Simulation summary

Q: What does SG4 give for orthorhombic CuNbMo₁₄ (Cmmm)?
A: The computed bandgap energy is 0.00 eV.

Task: estimate the r²SCAN+D3(BJ) result for monoclinic Ba₂TeSeS₂ (Pm).
Answer: computed bandgap energy 0.70 eV